{"formula": "monoclinic ordered Cs₁.₅K₀.₅AgSb", "sg": "No. 6", "case": "neutral Sb antisite on the Ag site (Sb_{Ag}), 32-atom cell", "xc": "HSE06", "calculated largest gap near E_F [eV]": 1.226, "calculated energy gap between occupied and unoccupied states [eV]": 1.226}
{"formula": "monoclinic Rb₂MgZn₂Se₄", "sg": "No. 12", "case": "Cu incorporated on the Mg sublattice (Cu_{Mg}), 1 in 4", "xc": "PBEsol+D3", "remark": "doubtful", "calculated largest gap near E_F [eV]": 1.000}